Computed values

lanthanum indium oxide (space group P63cm, #185); DFT (r2SCAN); computed band gap 2.7 eV
GdWO4Cl (space group C2/m); DFT (r2SCAN); computed band gap 3.7 eV
As2Ga2Sr (space group P2/m, #10); DFT (r2SCAN); computed band gap 0.6 eV
O12Pr5Ru2 (space group C2/m, #12); DFT (r2SCAN) (remark: 4f levels left out); computed band gap 1.2 eV
Cu3S2Te2V (space group Cmm2, #35); DFT (r2SCAN); computed band gap 0.7 eV
KYTe2 (space group R-3m); r2SCAN+rVV10; computed band gap 1.6 eV
CoF6Ge (space group R-3, #148); r2SCAN+U; computed band gap 4.1 eV
CaCoF5 (space group C2/c, #15); r2SCAN+U; computed band gap 2.7 eV
Rb2NpO2Br4 (space group C2/m); r2SCAN+rVV10; computed band gap 1.3 eV
tetragonal thallium indium telluride (space group I4/mcm, #140); r2SCAN+rVV10; computed band gap 0.7 eV; vs observed: band gap 0.86 eV (indirect)
CuO8RhS2 (space group C2/m, #12); DFT (r2SCAN); computed band gap 0.0 eV
Cu2HK3O14P4 (space group P-1, #2); DFT (r2SCAN); computed band gap 1.8 eV